Q: What does MACE-MPA-0 (machine-learned potential) give for the (010) face of Li$_2$ZnGeO$_4$ (C2/m) (7.3 Å film)?
A: The surface energy γ is 1.04 J m⁻².